Computed values

r²SCAN gives cesium hexachlorocerate(IV) (space group Fm-3m, #225) a Poisson's ratio (Hill average) of 0.290, a longitudinal speed of sound in a polycrystal of 2.322 km/s, a transverse speed of sound in a polycrystal of 1.262 km/s and an elastic Debye temperature of 129.3 K.

r²SCAN gives GeW3 (space group Pm-3n, #223) a Poisson's ratio (Hill average) of 0.296, a longitudinal speed of sound in a polycrystal of 5.233 km/s, a transverse speed of sound in a polycrystal of 2.819 km/s and an elastic Debye temperature of 377.1 K.

GGA-PBEsol predicts that CuNaSe (space group P63/mmc, #194) (remark: doubtful) has a Poisson's ratio (Hill average) of 0.279, a transverse speed of sound in a polycrystal of 2.216 km/s and an elastic Debye temperature of 271.6 K.

GGA-PBEsol gives HfBi (space group P213) a Poisson's ratio (Hill average) of 0.308, a longitudinal speed of sound in a polycrystal of 3.476 km/s, a transverse speed of sound in a polycrystal of 1.832 km/s and an elastic Debye temperature of 213.6 K.

GGA-PBEsol gives CoPd3 (space group Cmmm, #65) a Poisson's ratio (Hill average) of 0.327, a longitudinal speed of sound in a polycrystal of 5.246 km/s, a transverse speed of sound in a polycrystal of 2.661 km/s and an elastic Debye temperature of 370.6 K.

In the lab, Y3Ga5O12 (Ia-3d) shows a Poisson's ratio of 0.28 (garnet, single crystal, average from measured elastic constants, Brillouin scattering) and a Debye temperature of 584.5 K (garnet). GGA-PBEsol gives Y3Ga5O12 (space group Ia-3d) a Poisson's ratio (Hill average) of 0.286, a longitudinal speed of sound in a polycrystal of 6.957 km/s, a transverse speed of sound in a polycrystal of 3.806 km/s and an elastic Debye temperature of 559.5 K.

As measured, CsCl (CsCl structure, Pm-3m) has a longitudinal speed of sound of 2.839 km/s (polycrystal, derived from elastic constants and density, VRH average). As measured, CsCl (CsCl type, Pm-3m) has a transverse speed of sound of 1.576 km/s (293 K, Hill average from single-crystal constants, ultrasonic pulse). As measured, CsCl (Pm-3m) has a Poisson's ratio of 0.266 (298 K, adiabatic, Hill average of single-crystal elastic constants, ultrasonic) and a Debye temperature of 175 K. vdW-DF2 predicts that β-cesium chloride has a Poisson's ratio (Hill average) of 0.297, a longitudinal speed of sound in a polycrystal of 3.322 km/s, a transverse speed of sound in a polycrystal of 1.785 km/s and an elastic Debye temperature of 171.1 K.

GGA-PBEsol predicts that AsAu3Se4 (space group P-43m, #215) has a Poisson's ratio (Hill average) of 0.439, a longitudinal speed of sound in a polycrystal of 3.186 km/s, a transverse speed of sound in a polycrystal of 1.055 km/s and an elastic Debye temperature of 121.6 K.

GGA-PBEsol predicts that Br6InSc (space group Fm-3m, #225) has a Poisson's ratio (Hill average) of 0.282, a longitudinal speed of sound in a polycrystal of 4.040 km/s, a transverse speed of sound in a polycrystal of 2.228 km/s and an elastic Debye temperature of 222.1 K.

GGA-PBEsol gives CGaTi3 (space group Pm-3m, #221) a Poisson's ratio (Hill average) of 0.237, a longitudinal speed of sound in a polycrystal of 7.575 km/s, a transverse speed of sound in a polycrystal of 4.447 km/s and an elastic Debye temperature of 609.5 K.

GGA-PBEsol gives MgScIr4 (space group F-43m) (on the lattice of MgYIr4) a Poisson's ratio (Hill average) of 0.325, a longitudinal speed of sound in a polycrystal of 4.586 km/s, a transverse speed of sound in a polycrystal of 2.336 km/s and an elastic Debye temperature of 303.8 K.

GGA-PBEsol gives Br6Rb2Se (space group Fm-3m, #225) (in the Rb2SeCl6 lattice) a Poisson's ratio (Hill average) of 0.316, a longitudinal speed of sound in a polycrystal of 3.386 km/s, a transverse speed of sound in a polycrystal of 1.758 km/s and an elastic Debye temperature of 194.0 K.

vdW-DF3-opt2 gives TiPtPb (space group F-43m) (on the lattice of HfPtPb) a Poisson's ratio (Hill average) of 0.321, a longitudinal speed of sound in a polycrystal of 3.548 km/s, a transverse speed of sound in a polycrystal of 1.823 km/s and an elastic Debye temperature of 216.5 K.

GGA-PBEsol predicts that CoInS2 (space group R-3m, #166) (in the AuCoS2 lattice) has a Poisson's ratio (Hill average) of 0.390.

r²SCAN+rVV10 gives Fe4Ni2PdPt (space group Cmmm, #65) a Poisson's ratio (Hill average) of 0.326, a longitudinal speed of sound in a polycrystal of 5.344 km/s, a transverse speed of sound in a polycrystal of 2.713 km/s and an elastic Debye temperature of 390.9 K.

r²SCAN gives Cd3Cl3Sb (space group Pm-3m, #221) a Poisson's ratio (Hill average) of 0.311, a longitudinal speed of sound in a polycrystal of 3.971 km/s, a transverse speed of sound in a polycrystal of 2.078 km/s and an elastic Debye temperature of 233.1 K.